Computed values

* intermetallic Mg$_{5}$Ag$_{3}$ (I4/mcm, No. 140): DFT (r2SCAN) resistivity times mean free path along worst axis 23.9 ×10⁻¹⁶ Ω m²